DFT results

We ran HSE06 hybrid DFT on P on Si's site next to interstitial H in beta-Si3N4 in P63/m (charge +1, spin 1/2, about C1 symmetry, nucleus: P with 4 N at 1.65 to 1.66 Å, part of the defect, 3.11 Å from the atom with the most spin) (remark: this charge is never the stable one; the isotropic part lacks core polarization) and found that its smallest-magnitude principal value of the ³¹P hyperfine tensor is 0.19 MHz, its ³¹P A-tensor principal component of second-largest magnitude is 0.41 MHz and its largest-magnitude principal value of the ³¹P hyperfine tensor is 4.97 MHz.
When a native P interstitial in ZB InP (charge 0, spin 1/2, about Cs symmetry, nucleus: P with 4 In at 2.53 to 2.56 Å, 4.93 Å from the atom with the most spin, mean of 2 alike) is calculated with HSE06 hybrid DFT (remark: the isotropic part lacks core polarization), the smallest-magnitude principal value of the ³¹P hyperfine tensor is 55.4 MHz, the ³¹P A-tensor principal component of second-largest magnitude is 55.7 MHz and the largest-magnitude principal value of the ³¹P hyperfine tensor is 83.2 MHz.